- Pt7Ag6 [R-3m]: EAM (force field) lowest optical phonon at the zone centre (negative if imaginary) 36.14 cm⁻¹
- TiNbSi4 [C2/m]: DFT-PBEsol formation energy -0.59 eV/atom
- Al₅CoCuPt, thin (110)-oriented layer, roughly 8 Å in thickness, outermost Al sites occupied by Ti: DFT-PBEsol calculated band gap 0.00 eV
- Cs2ThCl6 [Fm-3m], (111) surface, 18.5 Å film: DFT-r2SCAN surface energy 0.06 J/m2
- NbOZr₃ [R3̄m], substitutional F impurity at the O site, substituted fraction x = 1/7: SevenNet-l3i5 (machine-learned potential) substitution energy 1.15 eV
- Hf5ZrC3N3 [Amm2]: DFT-HSE06 density of states within about 0.4 eV of the Fermi level 0.180 states/eV per atom
- MgAl2O4 [Cmcm], Te substituting for Al, 1 in 12: DFT-HSE06 lattice constant a 2.834 Å, lattice constant b 9.264 Å, lattice constant c 9.581 Å, mean distance from the doped site to its 6 nearest neighbours 2.264 Å, change in volume per atom 5.836 %
- grossite Al₄CaO₇, substitutional Ba impurity at the Ca site, substituted fraction x = 1/4: DFT-r2SCAN lattice constant a 12.96 Å, lattice constant b 8.972 Å, lattice constant c 5.502 Å, mean distance from the doped site to its 5 nearest neighbours 2.582 Å, change in volume per atom 3.036 %
- YTaN2O [Pmc21], (010) surface, 12.2 Å film: r2SCAN+D3(BJ) ionization energy 5.22 eV
- GaO₆ScZn₃ [R3m], neutral vacant O site (site 1 of 6), 33-atom supercell, referenced to the pure elements: r2SCAN+rVV10 formation energy 4.61 eV
- NZr₂ [P3̄m1], neutral vacant Zr site, 27-atom supercell, N-rich conditions: DFT-r2SCAN formation energy 1.72 eV
- Au₂Ba₅Sr₂ [P3̄m1], neutral native Sr interstitial, 36-atom supercell, referenced to the pure elements: DFT-HSE06 (remark: doubtful: it includes the strain energy of another functional's geometry) formation energy 1.52 eV
- Mo₁₁W [Immm], neutral W antisite on the Mo site (site 2 of 5), 24-atom supercell, Mo-rich conditions: r2SCAN+SOC formation energy 0.02 eV
- C₂Hf₂NZr (101̄0) [P3̄m1], thickness t = 11.3 Å: DFT-r2SCAN mean distance to the nearest neighbour 2.180 Å, distance between the film's outermost nuclei 9.968 Å, shortest distance between two atoms 2.055 Å
- Mo₃S₂Se₃Te [Cm], two-dimensional structure, layer number N = 1: HISS (remark: doubtful) ionization energy 5.54 eV
- AlBGaN₃ [Cc], neutral vacant B site, 36-atom supercell, referenced to the pure elements: DFT-r2SCAN (remark: doubtful: the cell, or its vacuum, may be too small for this result) formation energy 7.67 eV
- As₅Ga₆InP₂ [Imm2], neutral vacant Ga site (site 5 of 6), 28-atom supercell, referenced to the pure elements: DFT-PBEsol formation energy 3.70 eV
- Ti₂W₅ [R3̄m], substitutional Ta impurity at the W site (next to 6 Ti and 8 W), doped with 2.86% tantalum: DFT-r2SCAN lattice constant a 4.487 Å, lattice constant c 19.14 Å, mean distance from the doped site to its 14 nearest neighbours 2.940 Å, change in volume per atom 0.343 %
- F₂O₄Pb₂S (001) [C2/c], thickness t = 4.1 Å: DFT-PBEsol surface energy 0.25 J/m2
- Co₄IrRh₂ (100) [C2/m], thickness t = 12.7 Å: DFT-PBEsol net magnetic moment 1.16 μB/atom
- chalcopyrite AgAlTe₂, substitutional Ta impurity at the Al site, substituted fraction x = 1/8: r2SCAN+D3(BJ)-ATM net spin moment of the cell 2 μB, largest spin moment on one atom 1.283 μB
- Li2TeI6, Sb substituting for Te in a sheet, 1 in 7: PBEsol+D3 calculated widest gap near the Fermi level 1.730 eV, calculated gap between filled and empty levels 0.101 eV
- BaCaSnAsP [Cmc21]: DFT-PBEsol volume 28.4 Å³/atom
- GaAl5N5P [R3], As substituting for N (site 2 of 3), 1 in 10: GW (G0W0 from HSE06) calculated widest gap near the Fermi level 2.859 eV, calculated gap between filled and empty levels 2.859 eV
- Ga₃In₃Se₈ [R3̄m]: optB88-vdW density of states within about 0.4 eV of the Fermi level 0.271 states/eV per atom
- Hf₂N₃Sc₂ (110) [C2/m], thickness t = 9.1 Å: DFT-HSE06 calculated band gap 0.00 eV
- Cu₇LaO₁₂ [Im3̄], neutral vacant Cu site (6-fold site), 40-atom supercell, referenced to the pure elements: DFT-r2SCAN formation energy 4.03 eV
- MgS₂Te₂Zn₃ [P3m1]: DFT-HSE06 calculated widest gap near the Fermi level 1.053 eV, calculated gap between filled and empty levels 1.053 eV
- CHf₂Rh₆ (111) [Fm3̄m], thickness t = 9.2 Å: HSE12 density of states within about 0.2 eV of the Fermi level 0.542 states/eV per atom
- MgMoRh₂ [P4/mmm], substitutional In impurity at the Mg site, substituted fraction x = 1/8: DFT-PBEsol density of states within about 0.4 eV of the Fermi level 0.636 states/eV per atom
- MnPt₁₂Ti₃ [P4/mmm], neutral vacant Ti site (site 1 of 2), 32-atom supercell, referenced to the pure elements: DFT-r2SCAN formation energy 3.89 eV
- Ni₄P₂Sr (001) [P4₂/mnm], thickness t = 8.7 Å: vdW-DF-cx density of states within about 0.2 eV of the Fermi level 0.915 states/eV per atom